Crystal & Space group & System & Functional & Remark & Result \\
\hline
BaLa$_{2}$Co & P$\bar{3}$m1, trigonal & - & MACE-MPA-0 (machine-learned potential) & - & volume per atom 36.8 Å³/atom \\
Mg$_{6}$ZrS$_{8}$ & I4/mmm, tetragonal & P$_\text{S}$ (6-fold site), site fraction 1/16 & DFT-HSE06 & doubtful & computed max. energy gap near E$_{F}$ 1.966 eV; total spin magnetic moment of the cell 1 Bohr magnetons; largest local spin magnetic moment μ$_{spin}$ 0.300 Bohr magnetons \\
Ba$_{4}$Mg$_{5}$La & P4/mmm, tetragonal & (110)-oriented surface, film 11.8 angstroms in thickness & DFT-r2SCAN & - & electron work function 2.53 eV \\
D022 vanadium trialuminide & I4/mmm, tetragonal & Hg$_\text{Al}$ (site 2 of 2), site fraction 1/27 & r²SCAN+SOC & - & substitution energy E$_{sub}$ 1.22 eV \\
Zr$_{2}$Cu$_{2}$Ga$_{3}$ & P2$_{1}$/m, monoclinic & Ga$_\text{Zr}^{0}$ (9-fold site), periodic cell with 28 atoms & TM & - & density of states within about 0.4 eV of the Fermi energy 0.400 states/eV per atom \\
Ca$_{2}$Pt$_{4}$Zn$_{3}$Ga & P$\bar{4}$m2, tetragonal & Ca$_\text{i}^{0}$, 30-atom supercell, referenced to the pure elements & DFT-HSE06 & doubtful: it includes the strain energy of another functional's geometry & energy of formation 2.31 eV \\
HfAu$_{5}$ & C2/m, monoclinic & (100)-oriented surface, film 4.4 angstroms in thickness & BEEF-vdW & - & density of states within about 0.2 eV of the Fermi energy 0.469 states/eV per atom \\
Mo$_{2}$CoNi & I4/mmm, tetragonal & - & SevenNet-0 (machine-learned potential) & - & incompressibility 267 GPa \\